Compound & Symmetry & Case & Method & Calculated lowest direct band-gap energy E$_{dir}$ [eV] \\
\hline
InAl7As7P & Cm & -3% biaxial strain in the (100) plane & HSE06 hybrid DFT & 1.790 \\
triclinic Os$_2$Sb$_2$TeS & P-1 & -2.4% uniaxial strain parallel to [010] & HSEsol & 1.393 \\